Computed values

Within B1WC, the point defect Cs_Rb in orthorhombic RbPO2H2 [Pnma] (25% Cs doping) is found to have a computed max. energy gap near E_F of 6.571 eV and a computed HOMO-LUMO energy gap ΔE_HL of 6.571 eV.
Within evGW0@r2SCAN, the neutral point defect Va_O (site 2 of 5) in monoclinic Ba2VPO7 [Cm] (supercell of 33 atoms) is found to have a computed max. energy gap near E_F of 6.056 eV and a computed HOMO-LUMO energy gap ΔE_HL of 6.056 eV.
Within RS-DDH, Ge substituting for Ga in GaAl5As6 [P-4m2] (1 in 4) is found to have a computed max. energy gap near E_F of 1.068 eV and a computed HOMO-LUMO energy gap ΔE_HL of 0.000 eV.
In substituting for Sn in SnGe5 [Cm] (1 in 6) was studied in HSE06, where its computed max. energy gap near E_F equals 0.209 eV and its computed HOMO-LUMO energy gap ΔE_HL equals 0.000 eV.